1. Sr2CaGaN3 (space group P4/mmm, No. 123): r2SCAN0 volume per atom 18 A^3/atom
2. Co2PtAl3 (space group P4/mmm): vdW-DF3-opt2 volume per atom 12 A^3/atom
3. ScAuO2 (space group P63/mmc): r2SCAN+rVV10 volume per atom 14 A^3/atom
4. CuC4N3 (space group Ima2): rVV10 volume per atom 14 A^3/atom
5. Ba2Sr2InGa3Al4 (space group I4mm, No. 107): PBEsol volume per atom 26 A^3/atom
6. HfVSe4 (space group P2/m, No. 10): LDA volume per atom 20 A^3/atom
7. Ti3S3Se2Te (space group P3m1, No. 156): r2SCAN+D3(BJ) volume per atom 21 A^3/atom
8. ScInS2 (space group P63/mmc): PBEsol volume per atom 21 A^3/atom